First-principles data

Q: What does DFT-r2SCAN give for a (110)-oriented surface of MnGeO4 in Pmmm?
A: The surface energy is 1.32 J/m².

Task: estimate the DFT-r2SCAN result for the (110) surface of ZnInGaGeAs4 in Pc.
Answer: surface energy 0.56 J/m²

Q: What does DFT-r2SCAN give for a (130)-oriented surface of Al2Cr3Ge4 in C2?
A: The surface energy is 1.13 J/m².

Q: What does DFT-PBEsol give for a (331)-oriented surface of WNb3 in Fm-3m?
A: The surface energy is 2.81 J/m².